crystal	space group	experiment	functional	remark	longitudinal optical phonon frequency at the Γ point [cm⁻¹]
Ag2MoO4	Fd-3m	-	r2SCAN0	the highest of several	919
trippkeite (copper(II) metaarsenite)	-	-	GGA-PBEsol	the highest of several in any direction	735
InTe	Fm-3m	-	optB86b-vdW	the same as its TO mode, since it is a metal in this method	86.7
SrBi2Nb2O9	Cmc21	-	r2SCAN+D4	the highest of several in any direction	892
normal spinel magnesium aluminate	-	-	r2SCANh	the highest of several	867
wolframite-type magnesium tungstate	-	-	revPBE	the highest of several in any direction	875
ytterbium telluride	Fm-3m, cubic	zone-centre LO phonon = 145 cm⁻¹ (IR)	r²SCAN	the same as its TO mode, since it is a metal in this method	116
α-molybdenum trioxide	Pnma, orthorhombic	-	r2SCAN0	the highest of several in any direction	1127
cubic perovskite barium zirconate	-	-	B3LYP	the highest of several	676
tarapacaite (potassium chromate)	-	-	HSEsol	the highest of several in any direction	1034
calomel (mercurous chloride)	-	-	revPBE+D3	the highest of several in any direction	267
chalcopyrite silver gallium sulfide	I-42d, tetragonal	-	r2SCAN+rVV10	the highest of several in any direction	395
gadolinium orthoferrite (GdFeO3)	-	-	r2SCAN+rVV10	the highest of several in any direction; with HSE06's ε∞	674
rock-salt europium sulfide	Fm-3m, cubic	zone-centre LO phonon = 33 meV, or 266 cm⁻¹ (approximate value)	r2SCAN+D4	the same as its TO mode, since it is a metal in this method	201
rock-salt AgF	Fm-3m	zone-centre LO phonon = 9.6 THz, or 320 cm⁻¹ (NaCl structure)	r2SCAN+D3	the same as its TO mode, since it is a metal in this method	202
rock-salt niobium carbide	Fm-3m, cubic	-	revPBE	the same as its TO mode, since it is a metal in this method	508
δ-titanium nitride	-	-	PBE+D3	the same as its TO mode, since it is a metal in this method	538
kyawthuite (BiSbO4)	C2/c	-	revPBE	the highest of several in any direction	670
orthorhombic potassium thioantimonate	-	-	B3LYP	the highest of several in any direction	381
cesium hexafluorohafnate	P-3m1, trigonal	-	r2SCAN+D4	the highest of several in any direction	534
lithium metagermanate	Cmc21, orthorhombic	-	r2SCANh	the highest of several in any direction	919
monoclinic gallium(III) sulfide	Cc, monoclinic	Ga2S3 (γ, F-43m): zone-centre LO phonon = 10.8 THz (298 K, infrared reflectivity)	B3LYP	the highest of several in any direction	421
zinc tungstate	P2/c, monoclinic	-	RPBE	it relaxed far from the starting structure; the highest of several in any direction	878
manganese tungstate	P2/c, monoclinic	-	r2SCAN+U	the highest of several in any direction; with HSE06's ε∞	887
rock-salt lanthanum monosulfide	Fm-3m, cubic	-	LAK	the same as its TO mode, since it is a metal in this method	242
rock-salt ytterbium monosulfide	Fm-3m, cubic	zone-centre LO phonon = 272 cm⁻¹ (IR)	revPBE+D3	the same as its TO mode, since it is a metal in this method	247
hexagonal gallium nitride	-	zone-centre LO phonon = 92.5 meV, or 746 cm⁻¹ (wurtzite, E1 (LO perpendicular))	HSEsol	the highest of several in any direction	766
bismuth telluroiodide	P3m1, trigonal	-	r2SCANh	the highest of several in any direction	155
orthorhombic tantalum(V) nitride	-	-	DFT-LDA	the highest of several in any direction	949
cadmium chloride	R-3m, rhombohedral	-	RPBE	it relaxed far from the starting structure; the highest of several in any direction	211
pyrochlore neodymium zirconate	-	-	B3LYP	the highest of several	664
zero-dimensional perovskite tetracesium lead hexabromide	R-3c, rhombohedral	-	HSE06+D3	the highest of several in any direction	133